Simulation summary

Task: estimate the AM05 result for Ag₃O₂ (R3̄m, No. 166).
Answer: DOS within ~0.4 eV of EF 0.555 states/eV per atom

Q: What does HSE give for a neutral O vacancy (V_O) in CrSnO₂ (R3̄m, No. 166) (supercell size: 28 atoms)?
A: The DOS within ~0.4 eV of EF is 0.121 states/eV per atom, the spin polarization near EF is 0.31 %, the net μ_spin per cell is 20.63 μB and the largest single-site spin moment (m_max) is 2.655 μB.

Q: What does r²SCAN give for Mg₄NbPd₅ (P4/mmm, No. 123)?
A: The DOS within ~0.4 eV of EF is 0.393 states/eV per atom.

Q: What does r²SCAN give for Si-site Li (Li_Si) in Hf₃Si₂ (P4/mbm, No. 127) (1-in-12 replacement)?
A: The DOS within ~0.4 eV of EF is 0.661 states/eV per atom.